Computed values

Sb substituting for Si at the Σ3 (111)[1-10] symmetric tilt grain boundary in fluorite NiSi2, one solute atom per 0.88 nm²; GGA-PBEsol (remark: not checked against measurements); solute binding energy at the most stable site relative to a substitutional site in bulk NiSi$_2$, negative if bound: -1.72 eV